Calculated properties

Crystal	Symmetry	Case	Method	Remark	Result
La₂CoPdC	P4/mmm	neutral vacancy on the La sublattice (V_La), 30-site supercell	r2SCAN	-	mean outward NN displacement Δr around the defect 0.013 angstrom; maximum host-atom displacement 1.049 angstrom
LaSb2	P4/nmm	(100) surface, 9.0 Å film	PBEsol	-	mean density of states in a window of roughly ±0.2 eV centred on EF 0.307 states/eV per atom
LuH₂O₂Cl	Pnma	N substitutional on O (N_O) (site 2 of 2), 6.25% N-doped	r²SCAN+D3(BJ)	doubtful: the result may have an error that comes from the set-up or the analysis	highest spin magnetic moment among all atomic sites 0.255 μ_B
MgCd₂SSe₂(100) surface	Cmc2₁	t_film = 6.3 Å	MACE-MPA-0+D3(BJ) (machine-learned potential)	-	surface energy per unit area 0.5 J/m2
W₂S₂SeTe	Cm	2D slab, 1L	N12-SX	doubtful	electron affinity 3.6 eV
cadmium oxide (CdO)	P6₃mc	neutral vacancy on the O sublattice (V_O) (site 2 of 2), 32-site supercell	r2SCAN	-	mean outward NN displacement Δr around the defect -0.198 angstrom; maximum host-atom displacement 0.329 angstrom
Cs₂Zn₇CdP₂As₄	Fmm2	-	WC	-	mean density of states in a window of roughly ±0.4 eV centred on EF 0.093 states/eV per atom
Na₃Ba₂SrAsSb₂	Amm2	-	r2SCAN	-	average electron effective mass 0.29 mₑ